Simulation summary

With B2GP-PLYP-D3(BJ)//ωB97X-D3(BJ), we obtain for the gas-phase dissociative ionization e⁻ + Y(NEtMe)2(OH) → Y(NEtMe)2 + OH⁺ + 2 e⁻ (remark: not checked against measurements) a thermochemical threshold energy at 0 K of 18.34 eV. Calculations on Cu substituting for Al at the coincidence interface of Al-terminated θ-CuAl2(001) with N-terminated WC-type TaN(0001) (one antisite atom per 1.08 nm², matched at 3:15 surface cells, rotated by 15°, TaN strained by 0.1% and -3.7%) with RPBE (remark: the same calculation in r2SCAN missed its lab check; an idealized interface, with no sites tried inside the TaN; the fracture surfaces are metastable; the conductor would break within itself first) yield a Rice-Wang change in the work of separation per antisite atom (negative if embrittling) (antisite atom on the CuAl2 fracture surface) of -0.54 eV. Calculations on *CH3OH → *CH2OH + *H on (CH3)3CN*-precovered Mo(321), 3.0 (CH3)3CN* nm⁻² (surface cell area 1.67 nm²) with r2SCAN+rVV10//rev-vdW-DF2 (remark: the same calculation in rev-vdW-DF2 missed its lab check on clean surfaces' barriers; the layer has a lower arrangement that the search missed; the layer rearranges into a higher form than its reference, and a lower one may exist; the search may have missed a lower arrangement of the layer; the clean surface's cell may differ in width) yield an energy of the transition state less that on the clean surface, both relative to the gas of 0.37 eV. Calculations on Ta substituting for Ti at the coincidence interface of C54 TiSi2(001) with Si-terminated 3C-SiC(111) (one solute per 0.59 nm² of interface, 3:7 surface-cell match, rotation angle 10.7°, SiC under 1.6% and 1% in-plane strain, a shortest, c longest) with RPBE (remark: not checked against measurements; an idealized interface, with no sites tried inside the SiC) yield a segregation energy from a substitutional site in bulk TiSi2 (negative if bound) (most stable site) of 0.14 eV. With r2SCAN molecular dynamics, we obtain for the recoil ejection of HfF from the surface of reconstructed a-HfO2 surface with F (E_recoil = 17.19 eV applied to HfF as a whole, directed along the outward surface normal, 2 Hf-O and 3 Hf-F surface bonds, Hf 1.90 Å below the topmost atom, 1.19 nm² cell, 0 K, single trajectory) (remark: a learned potential made the glass) an angle of its flight from the normal (as the HfF3O comes clear) of 16 degrees, a kinetic energy of its lateral motion (as the HfF3O comes clear) of 0.14 eV, a kinetic energy of its rotation and vibration (as the HfF3O comes clear) of 1.81 eV, a kinetic energy of the slab (as the HfF3O comes clear) of 1.64 eV and a largest displacement in the slab (as the HfF3O comes clear) of 1.35 Å. Calculations on an O atom (in C4H13MoN2O; bonded to H and Mo; accepting 2 H bonds from O) of the adsorbed product of the step O-Mo(NMe2)3* + H2O → O-Mo(NMe2)2(OH)* + HNMe2 (earlier: Mo(NMe2)4 binds at O-H and loses NMe2 as HNMe2) on (101) face of alpha-cristobalite SiO2 carrying 4.9 hydroxyls per square nanometre as single silanols (θ = 0.61 nm⁻²) with r2SCAN+rVV10 (remark: not fully relaxed in its magnetic state; the product may have lower forms) yield a bond length O-H of 0.96 Å, a bond length O-Mo of 2.00 Å, a shortest hydrogen-bond length from H to its acceptor (accepted from O) of 1.64 Å and a height above the adsorbate-free surface's top heavy atom of 1.5 Å. With r2SCAN+rVV10, we obtain for a free-standing (100) slab of polar orthorhombic (Pca21) Hf0.5Zr0.5O2 with 6 cation layers (polar axis c, Hf and Zr in alternate planes, 1×2 cell, bare, doped with 1 Ce for Hf per 51 Å² cell, dopants in the second cation layer at the face with the lower vacuum level before doping) (remark: this method missed its lab check) a segregation energy from the film's middle (negative if favorable) of -0.072 eV per Ce. With PBEsol on rescaled r2SCAN geometries, we obtain for P bound to the N vacancy in hexagonal TaN (tantalum nitride) (P-6m2, hexagonal) (remark: not checked against measurements; the small cell strains the interstitial, raising its energy) a log10 of the vacancies per host atom needed to trap half of the P (100 °C) of -119.9, a log10 of the vacancies per host atom needed to trap half of the P (400 °C) of -66.2 and a log10 of the vacancies per host atom needed to trap half of the P (800 °C) of -41.3.